Computed values

C_O in monoclinic ZrO2 in P2_1/c (4-fold Zr-coordinated O site, mean distance 2.21 Å, total magnetic moment 1 μB for q = +1 and 0 μB for q = 0, metastable configuration for q = +1) was studied in HSE06 + one-dimensional multiphonon theory (remark: one charge is never the lowest (negative U); other routes probably dominate; depends on where the coupling is taken; such values missed their lab check badly, and real capture can be far faster), where its σn(T = 300 K) for direct multiphonon capture of an electron at a defect of charge +1 equals 5.1e-17 cm², its σn(T = 150 K) for direct multiphonon capture of an electron at a defect of charge +1 equals 1.8e-17 cm², its σn(T = 450 K) for direct multiphonon capture of an electron at a defect of charge +1 equals 1.7e-16 cm², its electron capture coefficient Cn at 300 K by direct multiphonon capture, initial charge state +1 equals 3.4e-10 cm³/s and its local Arrhenius activation energy of the electron-capture cross-section σn at about 300 K, trap charge +1 before capture equals 0.07 eV.

Within r2SCAN, a Zn atom (bonded to 4 O at 1.92 to 2.26 Å) in amorphous oxide of Ga and Zn in the atomic ratio 1:5 (pristine, quenched model 6) (remark: such values missed their lab check; a learned potential made the glass) is found to have a C_Q(⁶⁷Zn) of 33.6 MHz and an asymmetry parameter η of the electric field gradient tensor of 0.39.

An O atom (bonded to 2 Si at 1.60 to 1.64 Å with an angle of 123°; 3.5 Å from the defect's centre; 5.9 Å into the amorphous SiO2 from the other interface) at an O vacancy (charge 0; 5.7 Å into the amorphous SiO2 from the interface) in a stack of a-SiO2/a-InGaZnO4 stack (model 2) was studied in HSE06 ΔSCF (remark: atoms' shifts narrowly missed their lab check; one small model of the interface), where its O 1s binding energy shift with respect to the same atom without the defect equals -0.04 eV.

A C atom (bonded to H and 2 C, and to Ir of the surface; one of 4 alike) of intact adsorbed benzotriazole on uncovered (111) face of iridium (adsorbate coverage of 0.98 per nm²) was studied in RPBE ΔSCF on r2SCAN+rVV10 geometries (remark: not checked against measurements), where its core-level C 1s binding-energy shift (relative to C bonded to H and 2 C in gaseous benzotriazole, a mean over 4 such atoms, after adding the adsorbate-free surface's work function) equals -0.73 eV.